Simulation summary

ZrTiCu2Si4 (space group P4mm), neutral Si interstitial, 32-atom cell, from the pure elements / MS0 (remark: doubtful: it includes the strain energy of another functional's geometry) / formation energy 1.2 eV
triclinic Al$_4$In$_2$N$_3$P$_3$ (space group P1), neutral indium-on-aluminum antisite (site 1 of 4), relative to the pure elements, supercell of 24 atoms / PET-OMAD-S (machine-learned potential) / formation energy 2.1 eV